DFT results

| compound | space group | system | functional | remark | result | measured |
|---|---|---|---|---|---|---|
| hexagonal B₂Nb | - | - | DFT-r2SCAN | - | mean atomic volume 9.2 Å^3/atom | - |
| Ca2NdMg4Ge4 | Imm2 | - | DFT-r2SCAN | - | heat of formation -0.59 eV per atom | - |
| H–Si–Si–CH₃ surface dimer | - | - | VASP (PBE, initial state) | - | Si 2p CLS (right atom) 0.07 eV | - |
| NaCl-type EuS | - | - | DFT-HSE06 | - | net magnetization 3.50 μB/atom | saturation moment per atom 3.44 μB (rock-salt) |
| ZrNF | Pmmn | - | DFT-r2SCAN | - | mean atomic volume 13.0 Å^3/atom | - |
| cation-first AlInP₂/SiGe interface with SiGe under −1% strain | - | - | VASP (LAK) | positive if it keeps its carrier in the second material | valence-band lineup 1.10 eV; conduction band offset (CBO) 0.0620 eV | - |
| tetragonal Cl₂Tl | I4₁/a, #88 | - | r2SCAN+rVV10 | - | heat of formation -1.04 eV per atom | - |
| copper containing trace antimony at 320 °C under an applied −1.5 GPa | - | - | PBEsol energies in the five-frequency model | positive pressure is hydrostatic tension | activation energy for solute diffusion 1.80 eV | - |
| rhombohedral Pd₄Zr₃ | R3̄, #148 | - | DFT-r2SCAN | - | heat of formation -0.72 eV per atom | - |
| trigonal LiTe₂Ti | P3̄m1, #164 | - | r2SCAN+rVV10 | - | heat of formation -0.98 eV per atom | - |
| trigonal AgLuTe₂ | P3m1, #156 | - | DFT-r2SCAN | - | net magnetization 0.00 μB/atom | - |
| rhombohedral LaNaSe₂ | R3̄m, #166 | - | DFT-HSE06 | - | calculated smallest direct band-gap energy E_g,dir 3.41 eV | - |
| tetragonal Ga₂Pt₅Zr | I4/mmm, #139 | Hᵢ | DFT-r2SCAN | - | H–host binding energy for a single guest atom -1.08 eV; relaxation volume Ω_rel of an interstitial hydrogen atom 3.8 Å3; change in total magnetic moment of the cell on adding one H atom 0.00 μB | - |
| ZnBeTe2 | I-42d | - | DFT-HSE06 | - | heat of formation -0.55 eV per atom | - |
| CsCu3S2 | P-3m1 | - | r2SCAN+rVV10 | - | mass density 4.10 g/cm³; decomposition energy (negative if stable) 14 meV/atom; cohesive energy E_c 3.80 eV per atom | - |
| trigonal IrTaTe₂ | P3m1, #156 | - | DFT-HSE06 | - | calculated band gap 0.84 eV | - |
| tetragonal Ba₂H₅PdRb | I4/mcm, #140 | - | DFT-r2SCAN | - | mean atomic volume 19.1 Å^3/atom | - |
| LiMgPd | Pbam | - | DFT-r2SCAN | - | net magnetization 0.00 μB/atom | - |
| orthorhombic GeInLaPt | Immm, #71 | - | DFT-r2SCAN | - | mass density 9.43 g/cm³; cohesive energy E_c 4.87 eV per atom; total DOS at the Fermi energy 0.412 per eV per atom | - |
| 1.13 µm, 1×10¹⁵ cm⁻³ doped Ga₂AsP layer | - | - | diode avalanche simulation with ionisation coefficients from HSE06-matched PBE bands and PBE phonons | - | breakdown voltage 48.4 V | - |
| monoclinic Cl₄In₃K | P2₁/m, #11 | - | r2SCAN+rVV10 | - | mass density 3.75 g/cm³; decomposition energy (negative if stable) 51 meV/atom; cohesive energy E_c 3.06 eV per atom | - |
| AcMg2Pd2 | I4/mmm | - | DFT-r2SCAN | - | net magnetization 0.00 μB/atom | - |
| cubic BaFeH₇La | F4̄3m, #216 | - | DFT-r2SCAN | - | mean atomic volume 10.8 Å^3/atom | - |
| spinel Al₂CdS₄ | - | - | r2SCAN+rVV10 | - | mass density 3.62 g/cm³; decomposition energy (negative if stable) -26 meV/atom; cohesive energy E_c 4.17 eV per atom | density 3.65 g/cm³ (spinel, phase made at high pressure) |
| rhombohedral BiO₆RbRh₂ | R3̄, #148 | - | DFT-PBEsol | - | calculated band gap 0.91 eV | - |
| tetragonal O₃Sr₂ | P4/mmm, #123 | (001) surface plane | r2SCAN+rVV10 | - | E_surf 0.46 J/m² | - |
| tetragonal Ge₃KPt | I4mm, #107 | - | r2SCAN+rVV10 | - | mean atomic volume 20.6 Å^3/atom | - |
| ScTaNi2P2 | Pmn21 | - | DFT-r2SCAN | - | mean atomic volume 13.2 Å^3/atom | - |
| 0.97 µm of Ga3InP4, doped to 1e16 cm⁻³ | - | - | band-to-band tunnelling in the simulated diode, from HSE06-matched PBE bands | an upper limit | base-10 logarithm of the tunnel current density at breakdown -20 A/cm² | - |
| NiO2 | Pnnm | (101) surface, no spin | DFT-r2SCAN | - | E_surf 1.67 J/m² | - |
| tetragonal NdNi₂Sn₂ | P4/nmm, #129 | (001) surface plane | learned potential, on a structure that it relaxed and DFT didn't | - | MLIP adsorption energy E_ads of H at the MLIP-relaxed geometry -0.08 eV; ΔE_ads of CH₃ (ML potential for both geometry optimisation and energy) 0.62 eV; adsorption energy difference E_ads(H) − E_ads(CH₃) from MLIP relaxations -0.70 eV | - |
| cubic BaNaPtSb | F4̄3m, #216 | - | DFT-r2SCAN | - | calculated band gap 0.00 eV | - |